First-principles data

At the PBE level, Hg3Cd3Sb4 (P-42m) (at 6 GPa) (remark: doubtful) shows a density of states within about 0.2 eV of the Fermi level of 0.291 states/eV per atom.
At the LDA level, a sheet of MoSeTe (+2.4% biaxial strain in its plane) (remark: doubtful) shows an electron affinity of 4.64 eV.
According to GLLB-SC, O9Pb3Ti2Zr (Pmm2, #25) (+3% biaxial strain in the (010) plane, other dimensions held) (remark: doubtful) has a mean electron effective mass of 1.72 m_e.
According to PBE, ordered Sn0.25Ge0.5625Si0.1875 (Cm, #8) (-2% biaxial strain in the (100) plane) has a lattice constant a of 28.54 Å, a lattice constant b of 4.094 Å, a lattice constant c of 7.110 Å, a density of 5.002 g/cm³, a mean distance to the nearest neighbour of 2.488 Å and a shortest distance from Sn to its first shell of neighbours of 2.570 Å.
At the r2SCAN level, BiISi (P3m1, #156) shows a calculated band gap of 0.00 eV.
According to SevenNet-0 (machine-learned potential), Fe2Ta (Fd-3m, #227) has a formation energy of -0.26 eV/atom. In experiments on Fe2Ta (P63/mmc), the formation enthalpy is -13.8 kcal/mol (298 K).
At the MACE-MPA-0 (machine-learned potential) level, Ti5Ga4 (P63/mcm) (+3% uniaxial strain along [0001]) shows an energy relative to the unstrained cell of 8.085 meV/atom and a uniaxial stress, positive in tension of 5.282 GPa.
At the PBE level, rock-salt zirconium monoarsenide (+1.5% biaxial strain in the (001) plane, other dimensions held) (remark: doubtful) shows an energy relative to the unstrained cell of 7.854 meV/atom.
According to PW91, Li2TaPO6 (R3) has a hole mass (harmonic mean over directions) of 2.266 m_e.
At the GFN1-xTB (tight binding) level, SnSi5C6 (P3m1) (-3% uniaxial strain along [11-20]) shows a calculated band gap of 1.63 eV.
According to PBEsol+D3(BJ), ordered Ga0.5Al0.5N (P3m1, #156) (+2% biaxial strain in the (0001) plane, other dimensions held) (remark: doubtful: it includes the strain energy of another functional's geometry) has an energy relative to the unstrained cell of -5.714 meV/atom.
At the PBEsol level, a two-dimensional (2D) nanosheet of antimony tritelluride shows a calculated smallest direct gap of 0.763 eV.
At the PBEsol level, ordered Sn1.5Ge1.5N4 (Pm, #6) (-1% biaxial strain in the (001) plane) (remark: doubtful) shows a hole mass (harmonic mean over directions) of 2.235 m_e.
According to PET-MAD-S 1.6 (machine-learned potential), rubidium fluosilicate (Fm-3m, #225) (+0.5% uniaxial strain along [111]) has a volume of 16.5 Å³/atom.
According to PBEsol, LaLuO8Ta2 (C2, #5) (-3.6% biaxial strain in the (100) plane, other dimensions held) has a mean distance to the nearest neighbour of 1.956 Å, a shortest distance from O to its first shell of neighbours of 1.855 Å and a longest distance from O to its first shell of neighbours of 1.943 Å.
According to PBE, I2N2Sr2Ti (I4/mmm, #139) (at 10 GPa) has a calculated smallest direct gap of 0.451 eV.
At the PBEsol level, In3BP2As2 (Pmm2) shows a bulk modulus of 70 GPa.
According to LDA, AsInNSc (P3m1, #156) has a calculated band gap of 0.00 eV.
According to LDA, ordered In0.75Ga0.25Te0.25Se0.75 (Cm, #8) (+2% uniaxial strain along [001]) has a volume of 28.9 Å³/atom.
According to r2SCAN, CdMnSe2 (Cm, #8) (+0.75% uniaxial strain along [001]) has a mean electron effective mass of 0.18 m_e.
At the optB88-vdW level, NbRh (P4/mmm) shows a calculated band gap of 0.00 eV. Measurements on it find a band gap of 0 eV (L1_0, a metal, no gap).
According to PBE, AlLaO6SnTi (F-43m, #216) (-3.6% uniaxial strain along [001]) has a hole mass (harmonic mean over directions) of 0.534 m_e.
At the PBE+D3(BJ) level, HgSc2Se2Te2 (R3m, #160) shows a formation energy of -0.81 eV/atom.
According to GW (G0W0 from PBE), Cs2TiF6 (P-3m1) has a calculated band gap of 8.83 eV.